Computed values

With PBEsol on HSE06 geometries, we obtain for a nitrogen antisite on the boron site (NB) in cubic boron nitride (F$\bar{4}$3m, no. 216) (charge +1, spin 1/2, about C3v symmetry, nucleus: B with 4 N at 1.55 to 1.57 Å, 3.79 Å from the atom with the most spin, mean of 3 alike) an isotropic ¹¹B hyperfine coupling constant of 3.81 MHz, a b(¹¹B) (A∥ = a + 2b) of 0.73 MHz, a ¹¹B quadrupolar coupling constant C$_Q$ of 0.10 MHz and an integrated spin magnetization in the atom's Voronoi volume of 0.005 electrons.